DFT results

At the DFT-r2SCAN level, PbGe2Si5 (Pmm2) (at 4 GPa) (remark: doubtful) shows a k at 589 nm of 0.530.
According to DFT-PBEsol, the magnesium hafnium carbide MgHf3C (Pm-3m, cubic) (remark: doubtful: two programs disagree under PBEsol) has a k at 589 nm of 1.979 and an optical constant n at 193 nm of 2.211.
At the TASK level, the molybdenum sulfide MoS2 (P-6m2, hexagonal) (remark: doubtful) shows a k at 589 nm of 0.565.
At the DFT-r2SCAN level, antiperovskite Sc3InN (Pm-3m, cubic) (remark: doubtful: two programs disagree under PBEsol) shows a k at 589 nm of 2.336.
At the DFT-HSE06 level, the potassium barium mercury antimonide KBaHgSb (F-43m, cubic) (remark: doubtful) shows a k at 589 nm of 1.503.
At the DFT-r2SCAN level, Ag2Bi2ZrO4Se2 (I4/mmm, tetragonal) (biaxial ε∥ = -1.5%, (001) plane) (remark: doubtful) shows a k at 589 nm of 0.862.
According to DFT-r2SCAN, the yttrium lutetium nitride YLuN2 (P-3m1, trigonal) (remark: doubtful) has a k at 589 nm of 0.789.
According to evGW0@r2SCAN, ordered W0.75Mo0.25O3 (I4mm, tetragonal) (+2.4% axial strain in the [100] direction) (remark: doubtful) has a k at 589 nm of 0.203.
According to DFT-HSE06, InGa3PSb3 (Amm2, orthorhombic) (remark: doubtful) has a k at 589 nm of 0.796.
At the DFT-HSE06 level, Cd4ZnS5 (I-4m2) (remark: doubtful) shows a k at 589 nm of 0.001.
According to DFT-r2SCAN, the lutetium scandium antimonide Lu3ScSb4 (Pm-3m, cubic) (+3% [111] uniaxial strain, lateral dimensions fixed) (remark: doubtful) has a k at 589 nm of 1.803.
According to DFT-HSE06, In4AlP4Sb (Imm2, orthorhombic) (P = 4 GPa) (remark: doubtful) has a k at 589 nm of 0.182 and an optical constant n at 193 nm of 1.578.
At the mBJ level, MgZn3Se2Te2 (Cmm2, orthorhombic) (remark: doubtful) shows a k at 589 nm of 0.001.
At the DFT-PBEsol level, In2GaP2As (Immm, orthorhombic) (P = 5 GPa) (remark: doubtful) shows a k at 589 nm of 3.062.
At the DFT-r2SCAN level, the tantalum vanadium germanide TaV2Ge2 (P4/mbm, tetragonal) (+2% axial strain in the [100] direction) (remark: doubtful: two programs disagree under PBEsol) shows a k at 589 nm of 3.121.
At the DFT-r2SCAN level, the aluminum tin tantalum oxide AlSn2TaO6 (Fm-3m, cubic) (in the ScSn2TaO6 lattice) (remark: doubtful) shows a k at 589 nm of 0.000.
At the DFT-r2SCAN level, Hg3MgS2Se2 (Cmm2, orthorhombic) (remark: doubtful: two programs disagree under PBEsol) shows a k at 589 nm of 0.456.
According to WC, YLu2Au3 (P4/mmm) (remark: doubtful) has a k at 589 nm of 2.353.
According to DFT-PBEsol, intermetallic W6NiGa (Pm-3, cubic) (remark: doubtful: two programs disagree under PBEsol) has a k at 589 nm of 3.813 and a k at 193 nm of 2.734.
At the DFT-PBEsol level, the cobalt boride CoB (Pnma, orthorhombic) (remark: doubtful: two programs disagree under PBEsol) shows a k at 589 nm of 3.893 and a k at 193 nm of 1.972.
According to DFT-r2SCAN, SrCu2GeSe4 (P3221, trigonal) (remark: doubtful: two programs disagree under PBEsol) has a k at 589 nm of 1.213.
According to DFT-HSE06, the lead magnesium sulfide Pb3MgS4 (Cmmm, orthorhombic) (remark: doubtful: two programs disagree under PBEsol) has a k at 589 nm of 0.232.
At the HLE17 level, SnCdSSe (P2/m) (-2.4% biaxial strain in the (001) plane) (remark: doubtful) shows a k at 589 nm of 1.226.
According to M06-HF, NaHSe (P4mm, tetragonal) has a k at 589 nm of 0.000 and a k at 193 nm of 0.000.
According to DFT-PBEsol, intermetallic VPt (Pm-3m, cubic) (in the TiPt lattice) has a k at 589 nm of 2.529.
At the rev-vdW-DF2 level, As4Se2S3 (C2/c, monoclinic) (-1.2% axial strain in the [100] direction) (remark: doubtful) shows a k at 589 nm of 1.629.
At the DFT-r2SCAN level, In3GaAs3Bi (P4/mmm, tetragonal) (remark: doubtful: two programs disagree under PBEsol) shows a k at 589 nm of 4.692.
According to TASK, the lead cadmium selenide Pb3CdSe4 (Amm2, orthorhombic) (P = 2 GPa) (remark: doubtful) has a k at 589 nm of 0.146.
At the TPSS level, the lead bismuth sulfide PbBi2S4 (Cmcm, orthorhombic) (remark: doubtful) shows a k at 589 nm of 1.271.
According to DFT-r2SCAN, PtNi3SiGe (P-6m2, hexagonal) (remark: doubtful: two programs disagree under PBEsol) has a k at 589 nm of 2.622 and a k at 193 nm of 1.963.
According to r2SCANh, the platinum thallium fluoride PtTl2F6 (P-3m1, trigonal) has a k at 589 nm of 0.000.
According to DFT-r2SCAN, Mo3Al2 (P4/mbm) (remark: doubtful: two programs disagree under PBEsol) has a k at 589 nm of 2.243 and a k at 193 nm of 1.872.